First-principles data

When the etch step Cl2(g) → Cl (on a further Si) + Cl (on a further Si), with the surface's Si-Si parted (the first reaction of Cl2 near the Si-Si back bond of (*Si)SiF3; once the site has reacted with 2 F2) on F-terminated Si(100)-(2×1) (one F per dimer atom) (1.18 nm² surface cell) is calculated with transition-state theory on r2SCAN+rVV10 (remark: this method missed its lab check on barriers; a lower path may exist; another bond may react more easily), the log10 of the reaction rate per free site in s⁻¹ from the gas phase at 1 Torr and 25 °C is -2.2, the log10 of the reaction rate per free site in s⁻¹ from the gas phase at 1 Torr and 250 °C is -0.2, the log10 of the reaction rate per free site in s⁻¹ from the gas phase at 1 Torr and 600 °C is 1.0, the log10(k/s⁻¹) for barrier crossing from the adsorbed state at 25 °C is 3.7, the log10(k/s⁻¹) for barrier crossing from the adsorbed state at 250 °C is 7.1 and the log10(k/s⁻¹) for barrier crossing from the adsorbed state at 600 °C is 8.9.

We ran transition-state theory on HSE06-D3(BJ)//r2SCAN+rVV10 with a CCSD(T) cluster correction on the etch step (*O)2SiF2 + FNO(g) → (*O)SiF3 + *ONO (FNO breaking the Si-O back bond) on α-quartz SiO2(0001) surface with 9.7 geminal OH groups per nm² (1.44 nm² surface cell) (remark: r2SCAN+rVV10 missed its lab check on barriers; a lower path may exist) and found that its log10 of the reaction rate per free site in s⁻¹ from the gas phase at 1 Torr and 25 °C is -12.8, its log10 of the reaction rate per free site in s⁻¹ from the gas phase at 1 Torr and 250 °C is -7.2, its log10 of the reaction rate per free site in s⁻¹ from the gas phase at 1 Torr and 600 °C is -4.0, its log10(k/s⁻¹) for barrier crossing from the adsorbed state at 25 °C is -7.1, its log10(k/s⁻¹) for barrier crossing from the adsorbed state at 250 °C is 0.6 and its log10(k/s⁻¹) for barrier crossing from the adsorbed state at 600 °C is 4.7.

When the etch step (*Si)2(*SiH)GeF + HF(g) → (*Si)2GeF2 + *SiH2 (HF breaking the Ge-Si dimer bond) on Si0.5Ge0.5(100)-(2×1), with one H on each dimer atom (at a site where one Ge atom starts bonded to F at 1.76, Si at 2.40, Si at 2.41, Si at 2.45 Å, 1.22 nm² cell) is calculated with transition-state theory on RPBE//r2SCAN+rVV10 (remark: r2SCAN+rVV10 missed its lab check on barriers; one random arrangement of the alloy), the log10 of the reaction rate per free site (s⁻¹) from the gas at 1 Torr and 25 °C is -19.5, the log10 of the reaction rate per free site (s⁻¹) from the gas at 1 Torr and 250 °C is -9.7, the log10 of the reaction rate per free site (s⁻¹) from the gas at 1 Torr and 600 °C is -4.5 and the log10(k/s⁻¹) from the adsorbed state at 25 °C is -11.9.

We ran transition-state theory on HSE06-D3(BJ)//r2SCAN+rVV10 on the reaction SiH2I2(g) → SiH2I* + I* (dissociative adsorption) at two bonded surface atoms (bare Ge and bare Ge) on otherwise H-covered Ge(110) (1.36 nm² cell) (remark: r2SCAN+rVV10 missed its lab check on barriers) and found that its log10 of the reaction rate per free site in s⁻¹ from the gas at 1 Torr and 400 °C is 4.3, its log10 of the reaction rate per free site in s⁻¹ from the gas at 1 Torr and 500 °C is 3.8, its log10(k/s⁻¹) from the adsorbed state at 300 °C is 10.8, its log10(k/s⁻¹) from the adsorbed state at 400 °C is 10.9 and its log10(k/s⁻¹) from the adsorbed state at 500 °C is 11.1.